{"compound": "titanium disilicide", "space_group": "C2/c", "system": "molybdenum dopant on a silicon site (Mo_Si) (12-fold site), 1 in 20", "method": "hybrid DFT (HSE06)", "electronic density of states near the Fermi level (within about 0.4 eV) [states/eV per atom]": 0.262}
{"compound": "Sr2Ni2SnGe3", "space_group": "Cm", "method": "DFT (PBEsol)", "electronic density of states near the Fermi level (within about 0.4 eV) [states/eV per atom]": 0.489}
{"compound": "ordered CuNiZn2Si0.5Ge0.5", "space_group": "P2/m", "method": "hybrid DFT (HSE06)", "formation energy from the elements [eV per atom]": -0.17}
{"compound": "zirconium disulfide", "space_group": "R-3m", "system": "isolated sheet, 2 layers", "method": "HSE06+D3", "theoretical direct band gap [eV]": 2.595, "harmonic mean of the directional hole effective masses [mₑ]": 0.274}
{"compound": "La4RuGa2", "space_group": "P1", "system": "neutral Ru-on-La antisite (site 4 of 8), 28-atom cell", "method": "optB88-vdW", "remark": "doubtful: a reported test of magnetic order or of stability may not show what is said of it", "electronic density of states near the Fermi level (within about 0.4 eV) [states/eV per atom]": 0.855}
{"compound": "lead sulfide(11-20)", "space_group": "P63/mmc", "system": "8.1 Å film", "experiment": "bulk PbS (Fm-3m): band gap 0.41 eV (direct)", "method": "DFT (PBEsol)", "theoretical band gap [eV]": 0.85}
{"compound": "CuAl2-type In2Cu", "method": "DFT (r2SCAN)", "D_calc [g cm⁻³]": 8.287, "average distance from each atom to its closest neighbor [Å]": 2.771, "unit-cell edge length a [Å]": 6.623, "unit cell dimension c [Å]": 5.357, "average distance from In to its 15 nearest neighbors [Å]": 3.226}
{"compound": "iridium triarsenide", "space_group": "Im-3", "system": "cobalt dopant on an iridium site (Co_Ir), 1 in 8", "method": "DFT (PBEsol)", "substitution energy E_sub [eV]": 0.48}